DFT results

short-circuited Mo(110)/wurtzite Al₀.₆₇Sc₀.₃₃N(0001)/Mo(110) capacitor, 8 cation planes thick, ordered alloy with zigzag chains of the rarer cation, at -2% biaxial strain, bcc Mo strained to fit the film, abrupt single-domain model, at the interface that the polarization points away from / r2SCAN+rVV10 (remark: not checked against measurements; the electrode is strained by up to 6.3%) / areal density of N(film)–Mo(electrode) contacts: 21.3 per nm² / shortest N(film)–Mo(electrode) distance: 2.09 Å / average N(film)–Mo(electrode) contact distance: 2.32 Å / areal density of Al(film)–Mo(electrode) contacts: 15.1 per nm² / shortest Al(film)–Mo(electrode) distance: 2.72 Å / average Al(film)–Mo(electrode) contact distance: 2.95 Å